Formula  Symmetry  Case  Theory  Remark  Isotropic hyperfine parameter a(⁶⁹Ga) [MHz]  Ga-69 dipolar hyperfine constant A_dip (A∥ = A_iso + 2A_dip) [MHz]
wurtzite GaN  P6_3mc  manganese-for-gallium substitution next to an indium-for-gallium substitution, charge +1, spin 3/2, about C1 symmetry, nucleus: Ga with 4 N at 1.93 to 1.97 Å, 3.21 Å from the atom with the most spin  HSE06 hybrid DFT  the isotropic part lacks core polarization  24.8  1.82